Simulation summary

cubic gallium phosphide, Vac_P-N_P pair, charge 0, spin 1/2, about C1 symmetry, nucleus: P with 4 Ga at 2.34 to 2.44 Å, 2.44 Å from the atom with the most spin by DD-PBE0 on HSE06 geometries (remark: this charge is never the stable one; the isotropic part lacks core polarization) -> isotropic component of the phosphorus-31 hyperfine tensor 153 MHz, ³¹P anisotropic hyperfine coupling constant b (A∥ = a + 2b) 19.8 MHz